interstitial O near the Al2O3–GaAs(001) interface (Ga-terminated GaAs), 2.4 Å into the GaAs from interface 2, the lower cation-terminated (001) face of GaAs against Al2O3, bonded to 1 As + 1 Ga at charge 0, bonded to 4 Ga at charge -2 by HISS (remark: one site in one model; shallow levels aren't counted) => stable charge state across the GaAs band gap 0.00 e